Calculated properties

Task: estimate the DFT (r2SCAN) result for Al9Ni2Ba (P6/mmm, hexagonal).
Answer: permittivity at 633 nm (ε1) -5.5 and permittivity at 633 nm (ε2) 37

Task: estimate the DFT (r2SCAN) result for Sc4AgAl3 (I4/mmm).
Answer: permittivity at 633 nm (ε1) -2.7 and permittivity at 633 nm (ε2) 22

Task: estimate the DFT (r2SCAN) result for InIrZr6 (R-3, rhombohedral).
Answer: permittivity at 633 nm (ε1) -4.5 and permittivity at 633 nm (ε2) 24

Q: What does r²SCAN+rVV10 give for InLa2CaN (P4/mmm, tetragonal)?
A: The permittivity at 633 nm (ε1) is 5.8 and the permittivity at 633 nm (ε2) is 17.

Q: What does r²SCAN+U give for W4BaO12 (Im-3m, cubic)?
A: The permittivity at 633 nm (ε1) is 0.05 and the permittivity at 633 nm (ε2) is 0.28.

Task: estimate the DFT (r2SCAN) result for RuYGe2 (Immm, orthorhombic).
Answer: permittivity at 633 nm (ε1) 1.6 and permittivity at 633 nm (ε2) 14

Task: estimate the DFT (r2SCAN) result for Zn3Ag (Cmcm, orthorhombic).
Answer: permittivity at 633 nm (ε1) -2.8 and permittivity at 633 nm (ε2) 31

Task: estimate the DFT (r2SCAN) result for Ga4RhMg3 (C2/m, monoclinic).
Answer: permittivity at 633 nm (ε1) -6.6 and permittivity at 633 nm (ε2) 23

Task: estimate the DFT (r2SCAN) result for InZnEr (P6_3/mmc, hexagonal).
Answer: permittivity at 633 nm (ε1) -2.4 and permittivity at 633 nm (ε2) 12

Q: What does DFT (r2SCAN) give for AuTi4SiC2 (P-6m2, hexagonal)?
A: The permittivity at 633 nm (ε1) is 1.7 and the permittivity at 633 nm (ε2) is 16.

Task: estimate the DFT (r2SCAN) result for Pt4ZrLa2Ge3 (P-4m2, tetragonal).
Answer: permittivity at 633 nm (ε1) 3.1 and permittivity at 633 nm (ε2) 13

Q: What does DFT (r2SCAN) give for Pd6AgAl (P4/mmm)?
A: The permittivity at 633 nm (ε1) is -9.2 and the permittivity at 633 nm (ε2) is 18.